{"formula": "amorphous indium zinc oxide with an atomic In:Zn ratio of 1:2", "case": "O atom (bonded to 1 In and 3 Zn; 3.22 Å from the defect) at an O vacancy (charge 0; the missing O was bonded to 2 In and 2 Zn; nearest metals Zn at 1.7 Å, In at 2.1 Å, In at 2.1 Å, Zn at 2.7 Å and Zn at 3.3 Å)", "xc": "LAK on r²SCAN geometries", "remark": "such values missed their lab check; a learned potential made the glass; it may ionize in a larger cell", "¹⁷O NMR quadrupolar coupling parameter C_Q [MHz]": 2.02}